Calculated properties

[HSE06 ΔSCF on r2SCAN+rVV10 geometries] gaseous triethylantimony (SbEt3), Sb atom (bonded to 3 C), free gas-phase molecule (remark: its lab check passed, but lacked some of these elements): core-level Sb 3d5/2 binding-energy shift (relative to Sb bonded to 3 H in gaseous SbH3) = -1.58 eV